DFT results

Crystal, Space group, Case, Functional, Result
ordered CoGe₀.₂₅Si₀.₇₅, "R3, rhombohedral", under biaxial strain of +0.75% in the (0001) plane, DFT-r2SCAN, lattice constant a 6.301 Å; c-axis lattice parameter 7.671 Å; theoretical density 7.416 g/cc; mean nearest-neighbour (NN) spacing 2.310 Å; minimum first-shell distance around Ge 2.334 Å; maximum first-shell Ge–neighbour separation r_max 2.772 Å
FePtNi3, I4mm, +1% biaxial strain in the (001) plane, DFT-PBE, lattice constant a 2.645 Å; c-axis lattice parameter 17.52 Å; theoretical density 11.56 g/cc; mean nearest-neighbour (NN) spacing 2.530 Å; minimum first-shell distance around Fe 2.505 Å; maximum first-shell Fe–neighbour separation r_max 2.645 Å
AlTb₃, "Pm3̄m, cubic", -1% axial strain in the [111] direction, DFT-PBE, lattice constant a 4.728 Å; theoretical density 7.917 g/cc; mean nearest-neighbour (NN) spacing 3.330 Å; minimum first-shell distance around Al 3.330 Å; maximum first-shell Al–neighbour separation r_max 3.356 Å; ⟨ε⊥⟩ 0.135 %
MgS₄SeZn₄, "R3m, rhombohedral", +1.5% axial strain in the [11̄00] direction, DFT (LDA), lattice constant a 3.862 Å; c-axis lattice parameter 46.94 Å; theoretical density 4.094 g/cc; mean nearest-neighbour (NN) spacing 2.322 Å; minimum first-shell distance around Zn 2.297 Å; maximum first-shell Zn–neighbour separation r_max 2.412 Å
Bi₂O₆PbTi, "R3, rhombohedral", under biaxial strain of +1% in the (0001) plane, DFT-PBEsol, lattice constant a 5.935 Å; c-axis lattice parameter 14.68 Å; theoretical density 8.553 g/cc; mean nearest-neighbour (NN) spacing 2.098 Å; minimum first-shell distance around O 1.897 Å; maximum first-shell O–neighbour separation r_max 2.666 Å
ordered InP₀.₇₅As₀.₂₅, "Cm, monoclinic", -, DFT-PBEsol, lattice constant a 13.91 Å; cell parameter along the b axis 4.196 Å; c-axis lattice parameter 7.261 Å; theoretical density 4.992 g/cc; mean nearest-neighbour (NN) spacing 2.554 Å; β angle of the conventional unit cell 100.1 degrees
NbZr3O8, R-3m, at 5 GPa, DFT-PBEsol, lattice constant a 3.543 Å; c-axis lattice parameter 34.63 Å; theoretical density 6.543 g/cc; mean nearest-neighbour (NN) spacing 2.154 Å; minimum first-shell distance around Zr 2.174 Å; maximum first-shell Zr–neighbour separation r_max 2.200 Å
InAlSb2, Amm2, -, DFT-r2SCAN, lattice constant a 5.511 Å; cell parameter along the b axis 5.707 Å; c-axis lattice parameter 6.903 Å; theoretical density 5.894 g/cc; mean nearest-neighbour (NN) spacing 2.859 Å
BiCa₃O₇Ta, "I4mm, tetragonal", at 1 GPa, PBE+D3(BJ), lattice constant a 3.854 Å; c-axis lattice parameter 25.50 Å; theoretical density 5.454 g/cc; mean nearest-neighbour (NN) spacing 2.099 Å; minimum first-shell distance around Ta 1.924 Å; maximum first-shell Ta–neighbour separation r_max 2.074 Å
LuO₇Si₂Y, "C2, monoclinic", -, DFT-PBEsol, lattice constant a 6.780 Å; cell parameter along the b axis 8.851 Å; c-axis lattice parameter 4.726 Å; theoretical density 5.170 g/cc; mean nearest-neighbour (NN) spacing 1.740 Å; β angle of the conventional unit cell 101.9 degrees
Pd3CoSe2Te2, P3m1, -1.2% biaxial strain in the (0001) plane, DFT-PBE, lattice constant a 3.929 Å; c-axis lattice parameter 11.51 Å; theoretical density 8.541 g/cc; mean nearest-neighbour (NN) spacing 2.643 Å; minimum first-shell distance around Se 2.522 Å; maximum first-shell Se–neighbour separation r_max 2.786 Å
Cu₂I₃, "R3̄c, rhombohedral", at 8 GPa, DFT-PBE, lattice constant a 6.693 Å; c-axis lattice parameter 18.56 Å; theoretical density 7.028 g/cc; mean nearest-neighbour (NN) spacing 2.706 Å; mean bond length between the Cu site and its 7 nearest neighbours 2.773 Å
N₂SiZn, "R3m, rhombohedral", under biaxial strain of -0.8% in the (0001) plane, DFT-PBE, lattice constant a 3.064 Å; c-axis lattice parameter 15.73 Å; theoretical density 4.730 g/cc; mean nearest-neighbour (NN) spacing 1.788 Å; minimum first-shell distance around N 1.661 Å; maximum first-shell N–neighbour separation r_max 2.123 Å
Li4SrSe2I2, P4/mmm, -, DFT-PBEsol, lattice constant a 4.686 Å; c-axis lattice parameter 11.26 Å; theoretical density 3.541 g/cc; mean nearest-neighbour (NN) spacing 2.679 Å; minimum first-shell distance around Se 2.473 Å; maximum first-shell Se–neighbour separation r_max 2.473 Å
PbSSeSn, "R3m, rhombohedral", -, DFT-PBEsol, lattice constant a 4.182 Å; c-axis lattice parameter 20.48 Å; theoretical density 7.016 g/cc; mean nearest-neighbour (NN) spacing 2.921 Å; minimum first-shell distance around Pb 2.954 Å; maximum first-shell Pb–neighbour separation r_max 3.030 Å
CNbTa, "P3m1, trigonal", +1% axial strain in the [11̄00] direction, DFT-PBEsol, lattice constant a 3.122 Å; c-axis lattice parameter 4.924 Å; theoretical density 11.49 g/cc; mean nearest-neighbour (NN) spacing 2.178 Å; minimum first-shell distance around C 2.176 Å; maximum first-shell C–neighbour separation r_max 2.192 Å